Simulation summary

When an extra Cd atom in porous organosilicate glass (SiCOH) with two methyl groups to three Si (Fermi level at mid-gap) is calculated with HSE06 on r2SCAN geometries (remark: not checked against measurements; the glass is a bond-switching model; no lower charge was tried), the charge state with the lowest formation energy is 0.00 e.

When O on C's site at the Si core of the Frank partial of vacancy type in SiC in P63mc (4H polytype, Burgers vector 1/4[0001], line along ⟨11-20⟩, fault plane (0001), lowest core structure found, one defect per 12.3 Å of line) is calculated with HSE06 on r2SCAN geometries (remark: not checked against measurements), the ground-state charge of the core-segregated defect with EF at the middle of the band gap is 0.00 e, the equilibrium charge state q in the bulk for EF = E_VBM + Eg/2 is 2 e, the +2/+1 charge-state transition energy at the dislocation core, referenced to the bulk valence band edge is 1.00 eV, the +1/0 charge-state transition energy at the dislocation core, referenced to the bulk valence band edge is 1.43 eV, the ε(+2/+1) − E_VBM in the bulk is 2.12 eV and the ε(+1/0) − E_VBM in the bulk is 2.33 eV.

We ran DD-PBE0 on r2SCAN geometries on an isolated Ir atom dissolved in compacted a-SiO2 (Fermi level at the middle of the band gap) (remark: not checked against measurements; the glass is a bond-switching model) and found that its charge state with the lowest formation energy is 0.00 e.

When Ni_Ga at the Ga core of the perfect 60° dislocation in cubic GaP in F-43m (Burgers vector 1/2⟨110⟩, line along ⟨110⟩, glide plane (111), core structure: glide set, with a 5/7 ring and a single period, one defect per 15.4 Å of line) is calculated with HSE06 on r2SCAN geometries (remark: not checked against measurements), the ground-state charge of the core-segregated defect with EF at the middle of the band gap is 0.00 e, the equilibrium charge state q in the bulk for EF = E_VBM + Eg/2 is -1 e, the 0/-2 charge-state transition energy at the dislocation core, referenced to the bulk valence band edge is 1.18 eV, the ε(0/-1) − E_VBM in the bulk is 0.38 eV and the ε(-1/-2) − E_VBM in the bulk is 1.64 eV.

When H_i at the 30° Al-core Shockley partial in cubic AlSb in F-43m (Burgers vector 1/6⟨112⟩, line along ⟨110⟩, glide plane (111), core structure: glide set, with its core atoms paired along the line, one defect per 17.5 Å of line) is calculated with HSE06 on r2SCAN geometries (remark: not checked against measurements), the ground-state charge of the core-segregated defect with EF at the middle of the band gap is 1 e, the equilibrium charge state q in the bulk for EF = E_VBM + Eg/2 is -1 e and the ε(+1/-1) − E_VBM in the bulk is 0.69 eV.

When manganese interstitial in hydrogenated SiCN glass, 39 at.% hydrogen (Fermi level at the middle of the band gap) is calculated with PBEsol on r2SCAN geometries (remark: not checked against measurements; the glass is a bond-switching model; no lower charge was tried), the charge state with the lowest formation energy is 0.00 e.

When O on P's site at the P core of the 30° Shockley partial in InP in F-43m (Burgers vector 1/6⟨112⟩, line along ⟨110⟩, glide plane (111), core structure: glide set, with its core atoms paired along the line, one defect per 16.7 Å of line) is calculated with HSE06 on r2SCAN geometries (remark: not checked against measurements), the ground-state charge of the core-segregated defect with EF at the middle of the band gap is -1 e, the equilibrium charge state q in the bulk for EF = E_VBM + Eg/2 is 1 e and the ε(+1/0) − E_VBM in the bulk is 1.14 eV.

We ran HSE06 on r2SCAN geometries on C substituting for Sb at the Ga core of a 30° Shockley partial in cubic GaSb in F-43m (Burgers vector 1/6⟨112⟩, line along ⟨110⟩, glide plane (111), core structure: glide set, with its core atoms paired along the line, one defect per 17.3 Å of line) (remark: not checked against measurements; an electronic state is unsure) and found that its ground-state charge of the core-segregated defect with EF at the middle of the band gap is -1 e and its equilibrium charge state q in the bulk for EF = E_VBM + Eg/2 is -1 e.